Computed values

Within LDA, a sheet of Al4Te2SeS is found to have an ionization potential (IP) of 5.23 eV.